Within PET-OMat-S (machine-learned potential), a $\mathrm{Bi_{P}}$ center (site 1 of 4) in beta-zinc diphosphide (P2$_1$/c) (1 in 32) is found to have a substitution energy E$_{sub}$ of 1.77 eV.
Within DFT-r2SCAN, a $\mathrm{Ga_{Al}}$ center in Zr$_5$Cu$_2$Al (C2/m) (1 in 4) is found to have a lattice parameter along the a axis of 6.110 angstrom, a b-axis lattice constant of 6.110 angstrom, a length of lattice vector c of 8.697 angstrom, an average distance from the impurity site to the 12 nearest atoms of 3.074 angstrom and an atomic volume change ΔΩ/Ω$_0$ of -0.286 %.
A $\mathrm{Cu_{Hg}}$ center (next to 2 Se and 2 Te) in ordered Mg$_{0.25}$Hg$_{0.75}$Se$_{0.5}$Te$_{0.5}$ (Pmm2) (1 in 12) was studied in DFT-r2SCAN, where its substitution energy E$_{sub}$ equals 0.47 eV.
The (100) surface of Sr2CoTcO6 (I4/m) (8.2 Å film) was studied in DFT-r2SCAN (remark: not the ground state), where its calculated E$_{gap}$ equals 0.37 eV.
Within DFT-PBEsol, a $\mathrm{Va_{V}}$[0] center (site 1 of 4) in ZrTa$_3$V$_8$ (P3m1) (36-atom cell, from the pure elements) is found to have an energy of formation of 2.54 eV.
Within DFT-PBEsol, a $\mathrm{Hg_{In}}$ center (site 3 of 6) in a sheet of ordered In$_{0.75}$Ga$_{0.25}$Te$_{0.125}$Se$_{0.875}$ (1 in 12) is found to have a total magnetic moment per cell of 0.999 μB and a largest atomic spin magnetic moment of 0.080 μB.
Within DFT-HSE06, Ni$_2$Ge$_3$O$_8$ (100) (C2/m) (9.4 Å film) is found to have a largest atomic spin magnetic moment of 1.741 μB.
CoAu2Cu3Sn6 (P3m1) was studied in DFT (LDA), where its D(E) averaged from about 0.4 eV below to about 0.4 eV above E$_F$ equals 0.451 states/eV per atom.
Within DFT-HSE06, a $\mathrm{S_{C}}$ center (next to 2 Hf and 4 Ta) in HfTa$_4$C$_5$ (tetratantalum hafnium pentacarbide) (I4/m) (1 in 15) (remark: doubtful: it includes the strain energy of another functional's geometry) is found to have a substitution energy E$_{sub}$ of 1.46 eV.
Within DFT-PBEsol, NaBaAgSnSe$_4$ (100) (I$\bar{4}$) (11.1 Å film) is found to have a γ$_{surf}$ of 0.26 J/m².
A $\mathrm{Ge_{i}}$[0] center in AuCu$_2$GeTe$_4$ (I$\bar{4}$2m) (32-atom cell, from the pure elements) was studied in DFT-PBEsol, where its energy of formation equals 0.48 eV.
Y3MnAl3SiGe (P-6) was studied in DFT-PBEsol, where its formation energy referenced to the P$\bar{6}$2m phases of Y$_3$MnAl$_3$Ge$_2$ and Y$_3$MnAl$_3$Si$_2$ equals 0.273 meV per atom.
CdHg$_4$ZnS$_6$ (Cm) was studied in DFT-HSE06, where its minimum nearest-neighbour distance equals 2.373 angstrom.
Hf$_6$CrPb$_2$ (P$\bar{6}$2m) was studied in PET-OMat-S (machine-learned potential), where its bulk modulus B$_0$ equals 98 GPa.
NbCo (10$\bar{1}$0) (P6$_3$/mmc) (8.6 Å film) was studied in DFT-PBEsol, where its ⟨d$_{NN}$⟩ equals 2.410 angstrom, its slab thickness between the outermost nuclei equals 7.146 angstrom and its minimum nearest-neighbour distance equals 2.152 angstrom.
MoSi2-type Ti$_2$Pd (I4/mmm) was studied in DFT-HSE06, where its D(E) averaged from about 0.4 eV below to about 0.4 eV above E$_F$ equals 0.507 states/eV per atom.
Ti$_3$AuAl$_2$ (Cmmm) was studied in DFT-r2SCAN, where its D(E) averaged from about 0.2 eV below to about 0.2 eV above E$_F$ equals 0.930 states/eV per atom.
A $\mathrm{In_{Al}}$ center (next to 7 Al and 5 W) in W$_2$MoAl$_8$ (C2/m) (1 in 24) was studied in DFT-PBEsol (remark: doubtful: the average over energy may be far from the value at the Fermi level itself, and can even change the other way), where its D(E) averaged from about 0.4 eV below to about 0.4 eV above E$_F$ equals 0.220 states/eV per atom.
Mg$_2$NiSi (11$\bar{2}$0) (P6$_3$/mmc) (8.2 Å film) was studied in HISS (remark: doubtful: it includes the strain energy of another functional's geometry), where its γ$_{surf}$ equals 1.18 J/m².
Within DFT-HSE06, CsRbSn4Br10 (I422) is found to have a ΔE$_f$ of -1.16 eV atom⁻¹.
Ca$_2$AlNbO$_6$ (010) (P2$_1$/c) (10.8 Å film) was studied in r2SCAN+D3(BJ), where its γ$_{surf}$ equals 1.80 J/m².
CuPtCo2O4 (P2/m) was studied in PBEsol+DMFT, where its calculated E$_{gap}$ equals 0.00 eV.
A $\mathrm{Mo_{V}}$ center in Ta$_5$VSn$_2$ (P$\bar{4}$m2) (1 in 4) was studied in SevenNet-0 (machine-learned potential), where its substitution energy E$_{sub}$ equals -0.35 eV.
Within PBEsol+SOC, a $\mathrm{Br_{S}}$ center in UOS (uranium(IV) oxysulfide) (P4/nmm) (1 in 8) is found to have a total magnetic moment per cell of 13.12 μB, a largest atomic spin magnetic moment of 1.628 μB and a maximum absolute local orbital moment of 2.126 μB.